Simulation summary

H-terminated Si(100)-(2×1), one H per surface dimer atom, (benzene)(1,3-cyclohexadiene)ruthenium adsorbed, surface cell area 1.18 nm², p = 10 Pa by transition-state theory on rev-vdW-DF2//r²SCAN+rVV10 (remark: not checked against measurements) -> log₁₀ of the equilibrium fractional surface coverage of the undissociated molecule at 250 °C, reactions excluded -8.8
bare W(110), MoCl5 adsorbed on a full inhibitor layer of butylphosphonic acid (bound by BuPO3H2 → PC4H10O3* + ½ H2; 5.4 per nm²), 1.48 nm² cell, gas at 10 Pa by transition-state theory on optB88-vdW//r²SCAN+rVV10 (remark: not checked against measurements; each molecule is taken to wait as the bound ion; the adsorbed precursor is ionized, so this holds only at about one per cell; with estimated vibrations) -> log₁₀ of the equilibrium fractional surface coverage of the undissociated molecule at 400 °C, reactions excluded -0.1
amorphous Si<sub>3</sub>N<sub>4</sub>, surface groups: 4.3 NH<sub>2</sub>/nm² + 4.3 NH/nm², SiCl4 adsorbed, surface cell area 1.16 nm², p = 10 Pa by transition-state theory on HSE06-D3(BJ)//r²SCAN+rVV10 (remark: not checked against measurements; includes a surface proton's move; one patch of a glass that a learned potential made; the slab has a lower form) -> log₁₀ of the equilibrium fractional surface coverage of the undissociated molecule at 250 °C, reactions excluded -1.1
amorphous HfO2 with 6.7 OH per nm², (cyclopentadienyl)tris(dimethylamido)hafnium adsorbed on a full inhibitor layer of trichloro(propyl)silane (bound by Si(nPr)Cl3 + H* → SiC3H7Cl2* + HCl; 2.5 per nm²), less one molecule per cell,, 1.19 nm² cell, gas at 10 Pa by transition-state theory on optB88-vdW//r²SCAN+rVV10 (remark: not checked against measurements; one patch of a glass that a learned potential made; with estimated vibrations) -> log₁₀ of the equilibrium fractional surface coverage of the undissociated molecule at 250 °C, reactions excluded -2.5
clean (0001) surface of ruthenium, HfCl4 adsorbed on a full inhibitor layer of isopropanol (bound by iPrOH → C3H7O* + ½ H2; 3.8 per nm²), surface cell area 1.57 nm², p = 10 Pa by transition-state theory on r²SCAN+rVV10 (remark: not checked against measurements; it binds more strongly between the inhibitors; rates may be too high at low temperature; with estimated vibrations) -> log₁₀ of the equilibrium fractional surface coverage of the undissociated molecule at 250 °C, reactions excluded -9.2
amorphous Al2O3 with 7.2 OH per nm², MoCl5 adsorbed on a full inhibitor layer of butylsilane (bound by SiH3(nBu) + H* → SiC4H11* + H2; 2.7 per nm²), less one molecule per cell,, 1.11 nm² cell, gas at 10 Pa by transition-state theory on HSE06-D3(BJ)//r²SCAN+rVV10 (remark: not checked against measurements; one patch of a glass that a learned potential made; the slab has a lower form; with estimated vibrations) -> log₁₀ of the equilibrium fractional surface coverage of the undissociated molecule at 400 °C, reactions excluded -3.8
clean (111) surface of copper, bis(diethylamino)silane adsorbed, surface cell area 1.48 nm², p = 10 Pa by transition-state theory on optB88-vdW//r²SCAN+rVV10 (remark: not checked against measurements) -> log₁₀ of the equilibrium fractional surface coverage of the undissociated molecule at 250 °C, reactions excluded -4.5
clean TiN(100) surface, WCl5 adsorbed on a full inhibitor layer of aniline (bound by aniline → C6H6N* + ½ H2; 4.5 per nm²), less one molecule per cell,, surface cell area 1.78 nm², p = 10 Pa by transition-state theory on r²SCAN+rVV10 (remark: not checked against measurements; the adsorbed precursor is ionized, so this holds only at about one per cell; with estimated vibrations) -> log₁₀ of the equilibrium fractional surface coverage of the undissociated molecule at 400 °C, reactions excluded -5.9
a-SiO<sub>2</sub> with an OH site density of 4.1 sites/nm², FC6H4NH2 adsorbed, surface cell area 1.45 nm², p = 10 Pa by transition-state theory on HSE06-D3(BJ)//r²SCAN+rVV10 (remark: not checked against measurements; one patch of a glass that a learned potential made; the slab has a lower form) -> log₁₀ of the equilibrium fractional surface coverage of the undissociated molecule at 250 °C, reactions excluded -3.2
clean C54-TiSi<sub>2</sub>(001), HfCl4 adsorbed on a full inhibitor layer of 3-hexyne (bound by hexyne → C6H9* + H*; 2.6 per nm²), surface cell area 1.57 nm², p = 10 Pa by transition-state theory on rev-vdW-DF2//r²SCAN+rVV10 (remark: not checked against measurements; the slab has a lower form; with estimated vibrations) -> log₁₀ of the equilibrium fractional surface coverage of the undissociated molecule at 250 °C, reactions excluded -9.9
clean (110) surface of molybdenum, MoOCl4 adsorbed on a full inhibitor layer of 3-hexyne (bound by hexyne → C6H9* + ½ H2; 3.3 per nm²), surface cell area 1.54 nm², p = 10 Pa by transition-state theory on r²SCAN+rVV10 (remark: not checked against measurements; the adsorbed precursor is ionized, so this holds only at about one per cell; with estimated vibrations) -> log₁₀ of the equilibrium fractional surface coverage of the undissociated molecule at 400 °C, reactions excluded 0.0
amorphous TiO2 with 4.1 OH per nm², tricarbonyl(trimethylenemethane)ruthenium adsorbed on a full inhibitor layer of bis(dimethylamino)dimethylsilane (bound by SiMe2(NMe2)2 + H* → SiC4H12N* + C2H7N; 2.0 per nm²), 1.46 nm² cell, gas at 10 Pa by transition-state theory on r²SCAN+rVV10 (remark: not checked against measurements; one patch of a glass that a learned potential made; with estimated vibrations) -> log₁₀ of the equilibrium fractional surface coverage of the undissociated molecule at 250 °C, reactions excluded -8.5
a-Ta<sub>2</sub>O<sub>5</sub> with an OH site density of 4.7 sites/nm², tricarbonyl(trimethylenemethane)ruthenium adsorbed on a full inhibitor layer of acetylacetone (enol) (bound by Hacac + OH* → C5H7O2* + H2O; 3.1 per nm²), surface cell area 1.27 nm², p = 10 Pa by transition-state theory on HSE06-D3(BJ)//r²SCAN+rVV10 (remark: not checked against measurements; one patch of a glass that a learned potential made; the slab has a lower form; with estimated vibrations) -> log₁₀ of the equilibrium fractional surface coverage of the undissociated molecule at 250 °C, reactions excluded -7.4
clean (110) surface of tantalum, MoCl5 adsorbed, surface cell area 1.23 nm², p = 10 Pa by transition-state theory on optB88-vdW//r²SCAN+rVV10 (remark: not checked against measurements; a lower, reacted state exists) -> log₁₀ of the equilibrium fractional surface coverage of the undissociated molecule at 250 °C, reactions excluded 0.0
Cu<sub>2</sub>O(100) with bridging OH at an areal density of 5.6/nm², standing in for copper's native oxide, bis(ethylcyclopentadienyl)ruthenium adsorbed on a full inhibitor layer of acetic acid (bound by AcOH + OH* → C2H3O2* + H2O; 5.6 per nm²), less one molecule per cell,, surface cell area 1.43 nm², p = 10 Pa by transition-state theory on HSE06-D3(BJ)//r²SCAN+rVV10 (remark: not checked against measurements; with estimated vibrations) -> log₁₀ of the equilibrium fractional surface coverage of the undissociated molecule at 250 °C, reactions excluded -7.5
clean (0001) surface of cobalt, MoCl5 adsorbed on a full inhibitor layer of acetic acid (bound by AcOH → C2H3O2* + ½ H2; 6.8 per nm²), surface cell area 1.47 nm², p = 10 Pa by transition-state theory on r²SCAN+rVV10 (remark: not checked against measurements; each molecule is taken to wait as the bound ion; the adsorbed precursor is ionized, so this holds only at about one per cell; with estimated vibrations) -> log₁₀ of the equilibrium fractional surface coverage of the undissociated molecule at 400 °C, reactions excluded -0.6